Calculated properties

PBEsol gives Sc2GeSiO7 [Cm] (+0.8% biaxial strain in the (001) plane) an atomic volume of 12.0 Å3/atom.